Computed values

r2SCAN run on α-quartz SiO2 (space group P3221), Al on Si's site next to Ge on Si's site, net spin 1 μB at charge 0 and 0 μB at charge -1 (remark: this method missed its lab check) finished: E(0/−) - E_VBM = 0.83 eV, E_CBM - E(0/−) = 5.78 eV
r2SCAN+rVV10 run on La,W co-doped antipolar orthorhombic Pbca Hf0.5Zr0.5O2 with 12.5% La and 6.25% W on the cation sites, fully relaxed, single Hf13Zr13La4W2O64 SQS finished: cell volume normalised by the number of cation sites = 34.72 Å3
optB88-vdW//rev-vdW-DF2 run on surface reaction SiH3Cl(a) → SiH3(a) + Cl(a) on the Si termination of NbSi2(10-12) in the presence of 13.7 preadsorbed Si atoms per nm², periodic surface cell of 1.53 square nanometres (remark: not checked against measurements; the surface itself rearranges; the layer has a lower arrangement that the search missed) finished: ΔE_rxn (species adsorbed separately) = -1.04 eV
r2SCAN+rVV10 on rev-vdW-DF2 geometries run on bare (10-10)-oriented ruthenium surface, ordered monolayer of the phosphonic acid C4H11O3P (R-PO(OH)2 → RPO3H* + ½ H2, R = butyl), 3.49 × 10¹⁴ molecules/cm², 2 per cell (remark: not checked against measurements) finished: energy of reaction per attached molecule starting from the unfunctionalised substrate and the gas (negative if downhill) = -2.80 eV, WF of the uncoated surface = 4.83 eV
HSE06 on r2SCAN geometries run on In2O3:P (Ia-3, 6.25% of In sites, [P] = 1.9×10²¹ cm⁻³), periodic supercell, dopant charge state q = 0, site next to 6 O, undoped r2SCAN cell parameters, site point group 2, SOC not included (remark: not checked against measurements; the host is distorted throughout the cell; its carriers just fill a band of the ordered array, and might be free in a random alloy) finished: valence band edge shift due to doping (lowest split component) = -0.410 eV, spectral weight carried by the lowest component of the split valence band maximum = 23 %, energy shift upon doping of the second-lowest component of the split valence band maximum = -0.186 eV, SW of the 2nd-lowest VBM sublevel = 9 %, change on doping of the energy of the third-lowest level split off the valence band edge = -0.058 eV, spectral weight of the third-lowest level of the split top of the valence band = 18 %
LAK on r2SCAN geometries run on amorphous Ga-Zn oxide (Ga:Zn = 5:1), O atom (bonded to 2 Ga and 1 Zn at 1.87 to 1.97 Å), defect-free, quenched sample 3 (remark: such values missed their lab check; a learned potential made the glass) finished: ¹⁷O quadrupole coupling C_Q (eQV_zz/h) = 5.53 MHz
r2SCAN run on phosphorus vacancy near the interface of Al2O3 with the In-terminated (001) surface of InP, 4.9 Å into the InP from interface 2, the lower cation-terminated (001) face of InP against Al2O3, at a site bonded to 4 In (remark: one site in one model; the same calculation in HSE06 missed its lab check) finished: effective electron correlation energy, U_eff, of the defect in charge state +2 = -0.65 eV, effective electron correlation energy, U_eff, of the defect in charge state +1 = 1.13 eV, effective electron correlation energy, U_eff, of the defect in charge state 0 = -0.14 eV, effective electron correlation energy, U_eff, of the defect in charge state -1 = 0.77 eV
rev-vdW-DF2 run on unpassivated (110) face of rutile-structured TiO2, ordered monolayer of the thiol C6H6S (R-SH → RS* + H*, R = phenyl, H* on a surface anion) (remark: not checked against measurements; sensitive to the slab's thickness; a small difference, which magnifies errors; at one density or more, not every molecule is bonded to the surface; at one density or more, protons moved, so the layer isn't quite the equation's product) finished: incremental reaction energy per added molecule (3.49 → 5.23 nm⁻², negative if exothermic) = -0.5 eV
LDA + Kubo-Greenwood on PBEsol geometries run on amorphous Ta48Si12C40, melt-quenched, atoms at rest (remark: the same calculation in r2SCAN missed its lab check on glasses; some light atoms bonded to each other; a learned potential made the glass) finished: zero-temperature resistivity = 204 uOhm cm
r2SCAN ΔSCF on r2SCAN+rVV10 geometries run on bare Ta(110), surface Ta atom (bonded to 10 Ta, and to Cl and Si of the adsorbate; 0.1 Å above the adsorbate-free surface's top heavy atom; one of 2 alike) beside reacted SiH2Cl2 (split into SiH (on Ta), H (on Ta) and 2 × Cl (on Ta)), coverage 0.81 per nm² (remark: its lab check passed, but had no case like this; other products may be lower) finished: Ta 4f7/2 core-level binding energy (CLBE, Fermi-level reference, aligned to one measured peak) = 22.20 eV, Ta 4f7/2 binding energy shift relative to the substrate peak = 0.64 eV, initial-state component of the Ta 4f7/2 binding energy shift with respect to the substrate line = 0.73 eV, ΔBE_final(Ta 4f7/2) vs. substrate peak = -0.09 eV
r2SCAN run on amorphous Ga-Zn oxide (Ga:Zn = 1:5), Zn atom (bonded to 4 O; 3.53 Å from the defect) at an O vacancy holding one H (charge -1; as H on metal; the missing O was bonded to 4 Zn; nearest metals Zn at 1.9 Å, Zn at 2.0 Å, Zn at 2.1 Å, Zn at 2.2 Å and Zn at 3.4 Å) (remark: not checked against measurements; a learned potential made the glass; it may ionize in a larger cell; metals trap two of the electrons, and in HSE06 such forms are almost never as stable as charge +1; without the cell's charged background, about 0.2 eV higher per unit of positive charge; with the core hole its sign may differ) finished: initial-state chemical shift of the Zn 1s binding energy from its mean in the defect-free film = -0.25 eV, defect-induced initial-state shift in the Zn 1s binding energy of the same atom = -0.04 eV
r2SCAN+rVV10 run on amorphous Nb2O5, reaction Nb-O + NH3 → Nb-NH2 + H-O of one molecule with one Nb-O bond, at one 2.01 Å bond picked as typical, with the attacked Nb bonded to 5 O, and the leaving O to 3 Nb at angles of 105° and 124° to the bond (remark: barely checked against measurements; a learned potential made the glass; other bonds change too; probably about 0.2 eV too low, to judge by coupled cluster on molecules; the search is unsure in glasses with a metal; includes the molecule's move from another atom, where it may react more easily) finished: activation energy Ea from the lowest-energy pre-reaction state at the bond = 1.76 eV
HSE06+rVV10 on r2SCAN+rVV10 geometries run on Cs adatom on a free-standing InSe monolayer containing a single top-layer Se vacancy (remark: the same calculation in r2SCAN+rVV10 missed its lab check) finished: Eb at the lowest-energy site, relative to the free atom (positive = bound) = 2.61 eV, ΔE at the most stable site, relative to an adatom on the defect-free sheet = -0.80 eV
DD-PBE0 on HSE06 geometries run on bixbyite In2O3 (space group Ia-3), F on O's site next to Zn on In's site, charge +1, spin 1/2, on the In site with 6 O at a mean 2.19 Å, about C1 symmetry finished: total fluorine spin population = 0.00 electrons, total indium spin population = -0.02 electrons, total oxygen spin population = 1.01 electrons, total zinc spin population = 0.02 electrons
r2SCAN run on Nb_Ru substitutional defect in amorphous Ru50Zr50, averaged over sites (remark: not checked against measurements; a learned potential made the glass; some hops differ from the host atom's; sites were chosen for an easy hop of the host's atom) finished: defect-pair binding energy with a neighbouring V_Ru (positive: attractive, negative: repulsive) = -0.33 eV
ωB97M-V/C-PCM//B3LYP-D4 with no outer waters and a literature proton hydration energy run on aqueous acid–base equilibrium [Au(NO3)(H2O)] ⇌ H⁺ + [Au(NO3)(OH)]⁻, ligand, in any protonation state: nitrate (remark: the same calculation in ωB97M-V/SMD missed its lab check) finished: dissociation constant (pKa, 25 °C) = 2.3